| Formula | Case | Theory | Remark | Result |
|---|---|---|---|---|
| diffusion of the pair of substitutional Ti and a vacancy on Ni sites along the Σ9 (221)[1-10] symmetric tilt grain boundary in CsCl-type NiAl | - | r²SCAN | not checked against measurements; a path might leave an antisite behind; a lower path may exist | activation energy for migration along [1-10] 2.44 eV; activation energy for migration along [11-4] 3.23 eV; lowest activation energy for migration along the boundary minus that in the bulk -0.43 eV; migration barrier in the easiest direction minus the bulk's, plus the segregation energy -1.74 eV |
| oxidation of the Al–Sb bond in the AlSb cluster model AlCl₂(H₂O)-SbH₂ by Br₂ in aqueous solution | 3 additional explicit water molecules, 1 M etchant, single-step oxidation | B3LYP-D4/C-PCM | this method missed its lab check; rough, as its top isn't a saddle; the metal has fewer neighbors than in many solids, so may react far more easily than its film; the metal may hold too few waters; ωB97M-V's barriers on metals are below measured ones | G(top) − G(bottom) at 25 °C for the two points that set the ωB97M-V barrier 21.9 kJ/mol |
| bare Mo(110) | band of the rock of CH3 bonded to C (mixed with the bend of CH bonded to two C and three Mo; bend of CH bonded to two C, Mo and Pt; one mode per cell) at the reacting site after the step Pt(MeCp)Me3 → Pt(MeCp)Me2* + Me*, 1.1 nm² cell | r2SCAN+rVV10 | such values missed their lab check in r2SCAN+rVV10; other bonds also changed, which the equation doesn't show; the product may have lower forms | vibrational frequency in the harmonic approximation 1022 cm⁻¹ |
| anatase TiO₂/GeO₂ (001) superlattice | 5/1 periodicity in cation planes, stress-free I-4m2 structure, ideal anatase frame with a ≤ b | PBEsol on r2SCAN+rVV10 geometries | this method missed its lab check | a-axis high-frequency permittivity ε_∞ 6.36; ε^∞_bb 6.36; high-frequency dielectric constant along c 5.96 |
| H-terminated Si₀.₅Ge₀.₅(100)-(2×1) (one H per dimer atom) | F atom (bonded to Si of the surface; F-surface Si 1.65 Å) of reacted ClF3 (split into Cl (on Si) and 3 × F (on Si)), θ = 0.82 nm⁻² | HSE06 ΔSCF on r2SCAN+rVV10 geometries | not checked against measurements; one random arrangement of the alloy; other products may be lower | F 1s core-level shift vs. the mean of the 3 F atoms bonded to Cl in gas-phase ClF₃ -2.93 eV |
| the reaction Hf(NH3)Br2* → Hf(NH2)Br2* + H* on Hf/N-terminated HfN(100) | - | harmonic transition-state theory on rev-vdW-DF2 | this method missed its lab check on barriers; the barrier may be too low, as DFT didn't follow the whole path | decadic logarithm of the forward rate coefficient in s⁻¹ at 200 °C 7.2; decadic logarithm of the forward rate coefficient in s⁻¹ at 300 °C 8.0; decadic logarithm of the forward rate coefficient in s⁻¹ at 400 °C 8.7; log10 of the reverse rate constant in s⁻¹ at 300 °C, per site at unit coverages -1.5 |
| gas-phase ligand-exchange reaction Co(CH₂CHCH₂)(CO)₃ + SiCl₄ → CoCl(CO)₃ + SiCl₃CH₂CHCH₂ | - | PW6B95-D3(BJ)//ωB97X-D3(BJ) | not checked against measurements | relative enthalpy of the triplet transition state for step 2 of 2 at 298 K (separated reactants = 0) 53.4 kJ/mol |
| zircon-type HfSiO₄ | Tiᵢ | r2SCAN with HSE06 band edges | a lower state may be missing; an unsure finite-size correction; such peaks were too low in GaN | vertical emission energy for radiative electron capture by the +3 state 2.92 eV |
| α-cristobalite SiO₂(101) surface with 4.9 single silanols/nm² | etch step (*O)Si(CH3)3 + HF(g) + H2O(g) → *OH + H2O(g) + SiF(CH3)3(g) (HF breaking the last Si-O back bond, with H2O as the proton's relay), simulation cell of 1.63 nm² | rev-vdW-DF2//r2SCAN+rVV10 | not checked against measurements | E_coads (both molecules before reaction, negative when bound) -1.38 eV; overall reaction energy (isolated reactants to isolated products) -0.13 eV; reaction energy from separated reactants to adsorbed products -1.22 eV; energy to remove the two co-adsorbed product molecules to the gas phase 1.09 eV |
| S-substituted AlP (F-43m, 3.12% S occupancy on the P site, 7.6×10²⁰ cm⁻³) | non-SOC calculation, ordered array of neutral impurities, host at its undoped r2SCAN lattice constants | LAK on r2SCAN geometries | not checked against measurements | Fermi level relative to the conduction band minimum 0.311 eV |
| amorphous In-Ga-Zn-O (In:Ga:Zn = 2:1:3) | O atom (bonded to 2 In and 2 Zn; 3.18 Å from the defect) at an O vacancy holding one H (charge -1; as H on metal; the missing O was bonded to 1 Ga and 3 Zn; nearest metals Ga at 1.8 Å, Zn at 1.9 Å, Zn at 2.5 Å, Zn at 2.9 Å and Zn at 3.3 Å) | LAK on r2SCAN geometries | such values missed their lab check; a learned potential made the glass; it may ionize in a larger cell; metals trap two of the electrons, and in HSE06 such forms are almost never as stable as charge +1 | electric quadrupole coupling constant C_Q of the O-17 nucleus 1.43 MHz |
| initially pristine α-MoO₃(010) with HCl adsorbed at 10.8 nm⁻² | surface area of 1.29 nm² per cell | HSE06//r2SCAN+rVV10 | a rebuilt layer, which a real surface needn't reach; the slab may be too thin | shift of the vacuum level from the unmodified surface, relative to the potential deep in the slab -0.58 eV |
| amorphous In-Zn oxide (In:Zn = 2:1) | O atom (bonded to 4 In; 2.78 Å from the defect) at an O vacancy (charge +2; the missing O was bonded to 2 In and 2 Zn; nearest metals Zn at 2.1 Å, In at 2.4 Å, Zn at 2.5 Å, In at 2.7 Å and In at 3.2 Å) | r²SCAN | such values missed their lab check; a learned potential made the glass; the sign means little, as η is near 1 | electric quadrupole coupling constant C_Q of the O-17 nucleus 1.67 MHz; η_Q 0.99 |
| 4H-SiC | Al(Si)-Mg(Si) pair, 4H polytype, charge 0, spin 3/2, on the hexagonal site of Si and the quasi-cubic site of Si, about Cs symmetry, nucleus: C with 3 Si at 1.86 Å and 1 Mg at 2.13 Å, 3.42 Å from the atom with the most spin, mean of 2 alike | r2SCAN on HSE06 geometries | in a test radical the isotropic part was over 25% off the all-electron value | ¹³C isotropic hyperfine parameter a_iso 19.9 MHz; axial component b of the carbon-13 hyperfine tensor (A∥ = a + 2b) 12.6 MHz |
| amorphous Ga₂O₃ (a-Ga₂O₃) | O atom (neighbours Ga at 1.84 Å (which has 4 O), Ga at 1.86 Å (4 O), Ga at 1.98 Å (3 O); 2.16 Å from the defect) at an O vacancy (charge 0; the missing O was bonded to 3 Ga; nearest metals Ga at 1.4 Å, Ga at 1.6 Å, Ga at 2.3 Å, Ga at 3.1 Å and Ga at 3.6 Å) | LAK on r2SCAN geometries | such values missed their lab check; a learned potential made the glass | electric quadrupole coupling constant C_Q of the O-17 nucleus 5.92 MHz; η_Q 0.25 |
| reaction Ru(Me-amd)2(CO)2* → Ru(CH3NC(CH3)NCH2)(Me-amd)(CO)2* + H* on Ru(10-15) precovered with 5.9 O per nm² | 1.69 nm² cell, Me-amd: N,N'-dimethylacetamidinate | RPBE//rev-vdW-DF2 | the layer rearranges into a higher form than its reference, and a lower one may exist; the search may have missed a lower arrangement of the layer | transition-state energy relative to the gas-phase reactant 1.45 eV |
| the reaction Al(CH3CH(CH2)CH3)(Cp)* → Al(CH3CH(CH2)CH3)* + (Cp)* on Al/Cu-terminated θ-CuAl2(101) | - | rev-vdW-DF2 | - | stretched Al-C bond length in the TS geometry (bond breaking) 2.88 angstrom; magnitude of the imaginary vibrational wavenumber at the saddle point, slab kept rigid 85 cm⁻¹; total net Bader charge of the adsorbed species in the TS geometry -0.05 e; E_ZPE(TS) − E_ZPE(IS) -0.01 eV |
| polar orthorhombic Hf₀.₅Zr₀.₅O₂(001) thin film (space group Pca2_1) with silicon-terminated CoSi₂(001) top and bottom electrodes shorted together | 8 cation planes thick, ordered alloy, fluorite-type CoSi2 strained to fit the film, abrupt single-domain model, polarization counted from cubic fluorite, with 1/2 O added and 1/2 H added for each outermost cation at its top interface, polarized away from the top interface | TASK on r2SCAN+rVV10 geometries | the same calculation in HSE06 missed its lab check; the electrode is strained by up to 5.1%; an electrode reconstructed | electron barrier Φ_e at the interface with negative bound polarization charge 2.90 eV; Φ_n (P pointing toward the interface) 1.96 eV; Φ_p (P pointing away from the interface) 2.41 eV; E_F − E_V at the interface that the polarisation points towards 3.36 eV |
| the reaction Rh(acac)(cod)* → Rh(cyclo[CH2CH2CHCHCH2CHCHCH])(acac)* + H* on Rh(111) precovered with 11.4 Al per nm² | 1.57 nm² cell, acac: acetylacetonate, cod: 1,5-cyclooctadiene | RPBE//rev-vdW-DF2 | the layer has a lower arrangement that the search missed; the search may have missed a lower arrangement of the layer; it binds differently on the clean surface | change in transition-state energy from the clean surface, with both energies relative to the gas -1.71 eV |
| Si(100)(2×1) with two H atoms per dimer (one on each Si) | etch step (*Si)2(*SiH)Si• + CHF3(g) → (*Si)2(*SiH)SiF + CHF2(g) (the dangling bond taking F from CHF3), simulation cell of 1.18 nm² | r2SCAN+rVV10 | its k-points omit Γ, so the gap may be too wide | calculated electronic gap of the starting thin slab model, counting surface states 1.12 eV; calculated E_gap (thin slab, incl. surface states, TS) 0.61 eV; calculated band gap E_g of the thin slab after reaction (surface states included, any gas-phase product removed) 1.65 eV |
| one Mg atom filling a single Co vacancy 3.8 Å beneath the Co/Si-terminated (110) facet of CoSi₂ | - | RPBE on rescaled rev-vdW-DF2 geometries | the same calculation in rev-vdW-DF2 missed its lab check on pure metals | Mg_Co defect formation energy (μ_Mg from solid Mg, μ_Co from ferromagnetic bulk Co) 3.11 eV |
| gaseous MoH(SiH3NC(CH3)3)((CH3)3CN)Cl2 | - | ωB97X-D3(BJ) | - | dipole moment 5.42 D |
| aqueous [Zn(CH2N5)2(OH)(H2O)]⁻ | tetrahedral, singlet, ligand bound by 2 ring N; ligand, in any protonation state: 5-aminotetrazolate | B3LYP-D4/C-PCM with 12 explicit outer waters | - | average Zn–N(ring) bond length 2.026 angstrom; average Zn–O distance to the hydroxo ligands 1.924 angstrom; ⟨r(Zn–OH2)⟩ 2.077 angstrom; number of hydrogen bonds accepted from the solute by outer-shell water molecules 5; number of H-bonds accepted by the solute from the outer waters 10 |
| MoBr₄* + SiH₃* → MoBr₃* + SiH₃Br* on Mo/Si-terminated t-MoSi₂(110) | - | optB88-vdW//rev-vdW-DF2 | this method puts whole depositions too far uphill | ΔE_rxn (species adsorbed separately) 0.48 eV |
| amorphous indium-gallium oxide (1:5 In:Ga) | Ga atom (bonded to 5 O; 2.61 Å from the defect) at interstitial H (charge -1; as a hydroxyl; nearest metals Ga at 2.6 Å, Ga at 2.7 Å, Ga at 2.8 Å, Ga at 2.9 Å and Ga at 3.0 Å) | r²SCAN | such values missed their lab check; a learned potential made the glass; metals trap two of the electrons, and in HSE06 such forms are almost never as stable as charge +1; includes a lasting rearrangement of the glass | ⁷¹Ga QCC (C_Q) 12.3 MHz; η_Q 0.51 |
| isolated neutral Os–Ir atom pair | lowest potential curve found, separated-atom asymptote set to zero | scalar-relativistic r2SCAN | not checked against measurements; lacks spin-orbit coupling, which matters here | pair potential V(r) at r = 1.8 Å -0.241 eV; pair potential V(r) at r = 2 Å -3.820 eV |
| oxidative attack of aqueous HO₂⁻ on the Ge–Si bond of the GeH₂(SiH₃)–SiH₃ cluster model of SiGe | microsolvated by 4 additional H2O, c(etchant) = 1 mol/L, oxidation in multiple steps | PBE0-D3(BJ)/SMD//B3LYP-D4 | this method missed its lab check | G_rel of the product complex (25 °C, reference: infinitely separated reactants) -397.8 kJ/mol |
| one adsorbed chromium atom at a step with a triangular microfacet (B type) on the (111) surface of gold | - | transition-state theory on RPBE with r2SCAN+rVV10's prefactor | the same calculation in r2SCAN+rVV10 missed its lab check on barriers; only a scale, as the barrier is under 3 kT | intralayer hop rate per path on the terrace, 100 °C 1.4e+11 s⁻¹; intralayer hop rate per path on the terrace, 250 °C 3e+11 s⁻¹; intralayer hop rate per path on the terrace, 400 °C 4.7e+11 s⁻¹ |
| substitutional fluorine impurity (F_O) in an amorphous oxide of Ga and Zn in the atomic ratio 1:5 | - | DD-PBE0 | a learned potential made the glass; not checked against measurements; a lower hop is often missed; one hop doesn't show how mobile it is | σ(E_m,min) over sites, F single hop, q = +1 0.42 eV |
| amorphous In-Ga-Zn-O (In:Ga:Zn = 1:2:1) | H on metal at an O vacancy holding two H (charge 0) | LAK on r2SCAN geometries | such values missed their lab check, which had only other elements; a learned potential made the glass; some sites include a lasting rearrangement of the glass | mean ²H abs(C_Q), 3 sites bonded to 1 In and 1 Zn 0.071 MHz |
| reaction Ta(NH2)Cp(CO)3* → Ta(NH2)Cp(CO)2* + CO* on N-terminated ε-TaN(10-11) | - | harmonic transition-state theory on optB88-vdW//rev-vdW-DF2 | the same calculation in rev-vdW-DF2 missed its lab check on barriers; no saddle was found on the path | decadic logarithm of the forward rate coefficient in s⁻¹ at 200 °C 12.8; decadic logarithm of the forward rate coefficient in s⁻¹ at 300 °C 13.1; decadic logarithm of the forward rate coefficient in s⁻¹ at 400 °C 13.1; log10 of the reverse rate constant in s⁻¹ at 300 °C, per site at unit coverages -0.4 |
| diffusion of the pair of substitutional Sb and a vacancy on Si sites along the (101) twin boundary in C54 TiSi2 | with a the shortest axis and c the longest | PBEsol | not checked against measurements | activation energy for migration along [010] 2.01 eV; activation energy for migration along [-101] 1.64 eV; lowest activation energy for migration along the boundary minus that in the bulk 0.64 eV; migration barrier in the easiest direction minus the bulk's, plus the segregation energy -0.48 eV |